Sc2NbSbO8 (No. 65), on the lattice of Sc2BiSbO8; mTASK; hole effective mass m_h* harmonically averaged over directions: 2.010 m0
NiCu2 (No. 65), on the lattice of NiAu2; GGA-PBEsol; mean density of states in a window of roughly ±0.2 eV centred on E_F: 1.173 states/eV per atom
Ti3NbCoAl5 (P4mm); PET-OMat-S (machine-learned potential); Hill-averaged shear modulus G_H: 71.38 GPa; aggregate Young's modulus Y (VRH): 179.4 GPa; c11: 223.1 GPa; c12: 57.34 GPa; c13: 95.59 GPa; c33: 166.2 GPa
MoPdB2 (No. 62); GGA-PBEsol; ΔE_f: -0.29 eV atom⁻¹
CoNi3 (No. 129); HSE06 (remark: doubtful: the cell isn't fully relaxed); ΔE_f: -0.04 eV atom⁻¹
NbTiSn2Se8 (No. 12); PET-OMat-S (machine-learned potential); ΔE_f: -0.61 eV atom⁻¹
Ge5Se7 (No. 12); PET-OMat-S (machine-learned potential) (remark: doubtful: it relaxed to a cell whose proportions differ from the given one's by over 8%); V/N: 25.0 Å^3/atom
Cu5Sn (C2/m); GGA-PBEsol; mean density of states in a window of roughly ±0.2 eV centred on E_F: 0.267 states/eV per atom